adatom of aluminum on the C15 Al₂La(331) surface that ends in a plane of lanthanum, unreconstructed surface, lowest-energy termination by r2SCAN (remark: not checked against measurements; uses lower magnetic states in which it wasn't relaxed; this ideal face wouldn't be stable in equilibrium) => effective formation energy with chemical potentials set by the stoichiometric bulk crystal at 300 °C -0.10 eV
amorphous indium gallium oxide with an atomic In:Ga ratio of 1:1, O atom (bonded to 3 In and 1 Ga at 2.12 to 2.22 Å), no defects, quench #2 by r2SCAN (remark: such values missed their lab check; a learned potential made the glass) => ¹⁷O quadrupole coupling constant (C_Q) 3.07 MHz, asymmetry parameter of the nuclear quadrupole interaction 0.58
bare tungsten(110), reaction [C4H9N]H* + HfCl4 → [C4H9N]HfCl3* + HCl at a full inhibitor layer of butylamine (bound by BuNH2 → C4H10N* + ½ H2; 6.1 per nm²), less one molecule per cell,, 10 Pa gas pressure, 1.48 nm² cell by transition-state theory on rev-vdW-DF2//r2SCAN+rVV10 (remark: not checked against measurements; from a constrained structure, not a true saddle; the separated products may be too high; the top may be a constrained point on the way into the layer; with estimated vibrations) => log10(r_net / s⁻¹) per site at 150 °C, competing reactions neglected -23.8, log10(r_net / s⁻¹) per site at 250 °C, competing reactions neglected -19.5, log10(r_net / s⁻¹) per site at 350 °C, competing reactions neglected -16.6
the Σ3 (112)[1-10] symmetric tilt grain boundary in L12 Al3Sc by r2SCAN + Landauer transport (remark: this method missed its lab check on pure metals' clean boundaries; may not be converged) => specific resistance 1.78 fΩ m², mean electron reflection probability 50.0 %, Landauer conductance per unit cross-sectional area 0.2812 ×10¹⁵ S/m²
gas-phase dissociative ionization e⁻ + PHEt → PEt + H⁺ + 2 e⁻ by r2SCAN-D4//ωB97X-D3(BJ) (remark: not checked against measurements) => thermochemical threshold at 0 K 16.78 eV
Si, Mn_{Si} center, charge -1, spin 2, about Cs symmetry, nucleus: Si with 4 Si at 2.33 to 2.36 Å, 3.87 Å from the atom with the most spin, mean of 2 alike by PBEsol on HSE06 geometries (remark: may be spin-contaminated; the isotropic part lacks core polarization) => ²⁹Si isotropic hyperfine coupling constant -5.47 MHz, ²⁹Si anisotropic HFCC A_aniso (A∥ = A_iso + 2A_aniso) -0.36 MHz
free-standing ZrO₂ slab (parent phase: tetragonal P42/nmc, orientation: (001), cation layers: 6), indexed in a 3.6 × 3.6 × 5.2 Å basis, double-sided H₂O adsorption, 1 per side per 26 Å² cell by r2SCAN+rVV10 (remark: not checked against measurements; the film left that phase as it relaxed, and what it became depends on the search) => avg. cation Bader charge, cation layer no. 1 from surface, avg. of both faces 2.66 e, avg. cation Bader charge, cation layer no. 2 from surface, avg. of both faces 2.68 e, avg. cation Bader charge, cation layer no. 3 from surface, avg. of both faces 2.68 e
reaction Rh(Cp)* + O* → Rh* + cyclo[CH(O)CHCHCHCH]* on Rh(111) by rev-vdW-DF2 (remark: this method missed its lab check; the saddle is only one stage's, and another may be higher; DFT didn't follow the whole path) => activation energy relative to the separately adsorbed reactants 2.18 eV
interstitial hydrogen in amorphous indium zinc oxide (In:Zn = 5:1), Q = -1, μ_3-hydroxo, r(Zn–O) = 2.02, 2.40 Å, r(In–O) = 2.19 Å, shortest r(H···O′) = 1.84 Å by r2SCAN (remark: a learned potential made the glass; this method's wavenumbers just missed their lab check) => O-H stretching mode frequency (harmonic) 3281 cm⁻¹, d_O-H 0.989 Å, net atomic charge of H from Bader analysis 0.61 e
the reaction Ir(CH2CHCH2)(CO)3* → Ir(CO)3* + CH2CHCH2* on Al/Ir-terminated IrAl(110) by harmonic transition-state theory on optB88-vdW//rev-vdW-DF2 (remark: the same calculation in rev-vdW-DF2 missed its lab check on barriers) => base-10 logarithm of the forward reaction rate constant in s⁻¹ at 200 °C 10.3, base-10 logarithm of the forward reaction rate constant in s⁻¹ at 300 °C 10.9, base-10 logarithm of the forward reaction rate constant in s⁻¹ at 400 °C 11.4, lg(k_rev/s⁻¹) at 300 °C, site-normalised, unit coverages 6.3, log₁₀ of the surface reaction probability per collision from the gas phase at 300 °C 0.0
In-Ga-Zn oxide (amorphous, 1:2:1 metal atomic ratio), Ga atom (neighbours O at 1.89, 1.91, 1.91, 1.93 and 2.08 Å; nearest metal Ga at 2.81 Å; 4.93 Å from the defect) at an O vacancy (charge +1; the missing O was bonded to 1 In, 1 Ga and 1 Zn; nearest metals Ga at 1.9 Å, Zn at 2.3 Å, In at 2.5 Å, Ga at 3.2 Å and Zn at 3.2 Å) by LAK on r2SCAN geometries (remark: a learned potential made the glass; this form is never the stable one in HSE06) => s-orbital spin population in the atom's PAW sphere 0.005 electrons, p spin population ρ_p inside the atom's PAW sphere 0.004 electrons, d component of the site-projected spin magnetisation (PAW sphere) 0.001 electrons
SiBr4 adsorbed on fluorinated α-Al2O3(0001), with 15.3 bridging F per nm², coverage 0.73 per nm², intact by r2SCAN+rVV10 (remark: not checked against measurements) => adsorption energy E_ads (negative = exothermic) -0.37 eV